DFT results

DFT-r2SCAN run on TiTaC2 [Pmmn], +1.5% shear strain between [001] and [100] finished: frequency of the lowest Γ-point optical mode (negative values denote imaginary frequencies) = 119.9 cm⁻¹
DFT-PBEsol run on HfVTe4, sheet finished: average nearest-neighbor distance = 2.746 angstrom, thickness t measured between outermost atomic centres = 3.611 angstrom, unit cell dimension a = 3.725 angstrom, unit-cell parameter b = 6.410 angstrom, mean Te-site bond distance (CN = 3) = 2.778 angstrom
PET-OMAD-S (machine-learned potential) run on Hg2TeS [R-3m] finished: ΔE_f = -0.05 eV atom⁻¹
DFT-PBEsol run on tetragonal SrFeCO2 [P4/mmm], non-spin-polarized finished: computed bandgap = 0.00 eV
DFT-PBE run on tetragonal HoNi9Si4 [I4/mcm] finished: volume per atom = 12.2 Å3/atom
PBE0 run on rhombohedral ordered MgSn0.5Si0.5O3 [R3], +3% (0001) biaxial strain, out-of-plane dimension fixed finished: computed bandgap = 5.24 eV
DFT-PBEsol run on rhombohedral Zr2CN [R-3m] finished: density of electronic states g(E) within roughly 0.2 eV on either side of the Fermi level = 0.250 states/eV per atom, average v_F = 8.198 10⁵ m/s
PET-OMat-S (machine-learned potential) run on monoclinic TaW2Mo [C2/c] finished: volume per atom = 16.5 Å3/atom
DFT-PBEsol run on orthorhombic NbMoGe2Si2 [F222] (remark: doubtful: it includes the strain energy of another functional's geometry) finished: ΔE_f = -0.39 eV atom⁻¹
DFT-r2SCAN run on hexagonal cobalt aluminide [P6_3/mmc], moments aligned ferromagnetically finished: computed bandgap = 0.00 eV [experimental value: CoAl (Pm-3m): band gap = 0 eV (metallic, no gap)]
DFT-PBE run on cubic Lu2CdSe4 [Fd-3m], +1% biaxial strain parallel to (110) finished: hole effective mass m_h* harmonically averaged over directions = 0.281 m_0, strain energy E_s = 1.779 meV per atom, average in-plane normal stress (+ tensile, − compressive) = 0.898 GPa
DFT-PBE run on trigonal ordered In0.5Ga0.25Al0.25Sb [P3m1] finished: crystal density = 5.078 g/cc, average nearest-neighbor distance = 2.758 angstrom, unit cell dimension a = 4.531 angstrom, c lattice constant = 14.96 angstrom, mean Sb-site bond distance (CN = 4) = 2.786 angstrom
DFT (LDA) run on orthorhombic ordered CdS0.5Se0.25Te0.25 [Pmm2] finished: density of electronic states g(E) within roughly 0.2 eV on either side of the Fermi level = 0.169 states/eV per atom
DFT-PBEsol run on cubic sodium antimonate [Pm-3m] finished: density of electronic states g(E) within roughly 0.2 eV on either side of the Fermi level = 0.196 states/eV per atom, relative energy vs. the Pnma polymorph = 93.21 meV per atom
DFT-PBEsol run on double perovskite barium nickel tungstate finished: Poisson's ratio (Hill) = 0.283, polycrystalline longitudinal sound velocity = 5.589 km/s, transverse acoustic velocity v_T in polycrystalline form = 3.075 km/s, θ_D^el = 435.7 K
B3LYP run on CsCl-type rubidium iodide finished: computed lowest direct band-gap energy E_dir = 4.973 eV [experimental value: RbI (NaCl structure, Fm-3m): band gap = 6.15 eV]
DFT-PBEsol run on trigonal ScGa3Al2N6 [P3m1], P = 8 GPa finished: volume per atom = 11.1 Å3/atom
PBE+D4 run on hexagonal ordered In0.5Ga0.5S [P6_3mc], at the lattice parameters of InGaSe2 finished: computed bandgap = 0.47 eV
PET-OMAD-S+D3(BJ) (machine-learned potential) run on monoclinic Al4B3P7 [Cm], +1% biaxial strain parallel to (001) finished: volume per atom = 16.0 Å3/atom
DFT-PBEsol run on trigonal CdZn5STe5 [P3m1] finished: unit cell dimension a = 4.246 angstrom, c lattice constant = 21.05 angstrom, crystal density = 5.606 g/cc, average nearest-neighbor distance = 2.570 angstrom
DFT-PBEsol run on hexagonal Au2AlSn [P-6m2], uniaxially strained by -1.5% along [0001] finished: density of electronic states g(E) within roughly 0.2 eV on either side of the Fermi level = 0.287 states/eV per atom, average v_F = 10.75 10⁵ m/s
rev-vdW-DF2 run on trigonal ordered W0.5Mo0.5Se0.5Te1.5 [P3m1], -1.5% biaxial strain parallel to (0001) finished: ε_⊥ (normal to the (0001) plane) = 0.727 %
GFN1-xTB (tight binding) run on wurtzite AlAs [P63mc], -3% biaxial strain in the (0001) plane finished: strain energy E_s = 18.07 meV per atom, average in-plane normal stress (+ tensile, − compressive) = -4.668 GPa
DFT (LDA) run on monoclinic ordered NiGe0.25Si0.75 [Pm] finished: volume per atom = 11.8 Å3/atom